Calculated properties

optB88-vdW on rev-vdW-DF2 geometries predicts that an ordered monolayer of the carboxylic acid C11H5F17O2 (R-COOH → RCOO* + ½ H2, R = 1H,1H,2H,2H-perfluorodecyl) on clean copper (100) surface (Γ = 2.25 molecules nm⁻², 1/cell) (remark: not checked against measurements) has a grafting energy per molecule from the vapour onto the ungrafted surface (favourable when negative) of -2.02 eV. BEEF-vdW on rev-vdW-DF2 geometries gives an ordered monolayer of the thiol C18H38S (R-SH → RS* + ½ H2, R = octadecyl) on uncoated TiN(100) substrate (Γ = 3.74 molecules nm⁻², 1/cell) (remark: not checked against measurements) a grafting energy per molecule from the vapour onto the ungrafted surface (favourable when negative) of -2.10 eV and a Φ$_{bare}$ of 3.15 eV. r2SCAN+rVV10 on rev-vdW-DF2 geometries predicts that an ordered monolayer of the phosphonic acid C6H7O3P (R-PO(OH)2 → RPO3H* + ½ H2, R = phenyl) on clean ruthenium (0001) surface (Γ = 4.54 molecules nm⁻², 2/cell) (remark: not checked against measurements) has a grafting energy per molecule from the vapour onto the ungrafted surface (favourable when negative) of -2.78 eV and a Φ$_{bare}$ of 5.16 eV. optB88-vdW on rev-vdW-DF2 geometries predicts that an ordered monolayer of the thiol C12H10S (R-SH → RS* + H*, R = biphenyl-4-yl, H* on a surface anion) on bare anatase TiO$_2$(101) slab (Γ = 2.58 molecules nm⁻², 1/cell) (remark: not checked against measurements) has a grafting energy per molecule from the vapour onto the ungrafted surface (favourable when negative) of -1.67 eV. BEEF-vdW on rev-vdW-DF2 geometries gives an ordered monolayer of the alkene C14H28 (Ge-H* + R-CH=CH2 → Ge-CH2CH2R*, R = dodecyl) on Ge(100)-(2×1), with one H on each dimer atom (3.13 molecules per nm², 1 per cell) (remark: not checked against measurements) a grafting energy per molecule from the vapour onto the ungrafted surface (favourable when negative) of -1.85 eV. BEEF-vdW on rev-vdW-DF2 geometries predicts that an ordered monolayer of the thiol C11H24S (R-SH → RS* + H*, R = undecyl, H* on a surface anion) on bare m-WO$_3$(001) surface (Γ = 3.69 molecules nm⁻², 2/cell) (remark: not checked against measurements; protons moved, so the layer isn't quite the equation's product) has a grafting energy per molecule from the vapour onto the ungrafted surface (favourable when negative) of -1.26 eV. optB88-vdW on rev-vdW-DF2 geometries predicts that an ordered monolayer of the thiol C4H10S (R-SH → RS* + ½ H2, R = butyl) on clean gold (111) surface (Γ = 5.49 molecules nm⁻², 2/cell) (remark: not checked against measurements; without the metal adatoms that real thiolates bind; without the herringbone reconstruction) has a grafting energy per molecule from the vapour onto the ungrafted surface (favourable when negative) of -0.78 eV. optB88-vdW on rev-vdW-DF2 geometries gives an ordered monolayer of the sulfonic acid C4H10O3S (R-SO3H → RSO3* + H*, R = butyl, H* on a surface anion) on bare (0001)-oriented α-Al$_2$O$_3$ substrate (Γ = 3.41 molecules nm⁻², 2/cell) (remark: not checked against measurements) a grafting energy per molecule from the vapour onto the ungrafted surface (favourable when negative) of -3.47 eV. r2SCAN+rVV10 on rev-vdW-DF2 geometries gives an ordered monolayer of the thiol C4H10S (R-SH → RS* + H*, R = butyl, H* on a surface anion) on bare Cu2O(111) (3.23 molecules per nm², 1 per cell) (remark: not checked against measurements; a non-stoichiometric surface may be more stable; includes a rearrangement of the surface) a grafting energy per molecule from the vapour onto the ungrafted surface (favourable when negative) of -2.18 eV. BEEF-vdW on rev-vdW-DF2 geometries gives an ordered monolayer of the thiol C12H10S (R-SH → RS* + ½ H2, R = biphenyl-4-yl) on clean tungsten (110) surface (Γ = 3.54 molecules nm⁻², 1/cell) (remark: not checked against measurements) a grafting energy per molecule from the vapour onto the ungrafted surface (favourable when negative) of -2.60 eV and a Φ$_{bare}$ of 5.05 eV. r2SCAN+rVV10 on rev-vdW-DF2 geometries gives an ordered monolayer of the carboxylic acid C9H18O2 (R-COOH → RCOO* + ½ H2, R = octyl) on clean cobalt (0001) surface (Γ = 3.81 molecules nm⁻², 1/cell) (remark: not checked against measurements) a grafting energy per molecule from the vapour onto the ungrafted surface (favourable when negative) of -1.70 eV and a Φ$_{bare}$ of 5.11 eV. rev-vdW-DF2 predicts that an ordered monolayer of the carboxylic acid C12H24O3 (R-COOH → RCOO* + ½ H2, R = 11-hydroxyundecyl) on bare Mo(110) (3.58 molecules per nm², 1 per cell) (remark: not checked against measurements; a carboxylate has bent over, and binds through its carbon too) has a grafting energy per molecule from the vapour onto the ungrafted surface (favourable when negative) of -3.34 eV and a reaction energy per unit area relative to the uncoated surface and gas-phase molecules (negative = favorable) of -11.9 eV/nm².